At the r2SCAN+U level, Mn2OCl2 [I-4m2] shows a mean atomic volume of 21 Å^3/atom.
According to r2SCAN+U, MnTl2NaF6 [I4/mmm] has a mean atomic volume of 15 Å^3/atom.